zinc-blende ZnSe (space group F-43m), F on Se's site, charge +1, F relaxed off the site
functional: HSE06
F self-force constant along the softest principal axis: 1.4 eV/Å²
F self-force constant in the principal direction of intermediate stiffness: 3.1 eV/Å²
on-site IFC of F (stiffest axis): 7.5 eV/Å²

zinc-blende AlAs (space group F-43m), interstitial F, charge -1
functional: r2SCAN
F self-force constant along the softest principal axis: 3.6 eV/Å²
F self-force constant in the principal direction of intermediate stiffness: 6.0 eV/Å²
on-site IFC of F (stiffest axis): 6.5 eV/Å²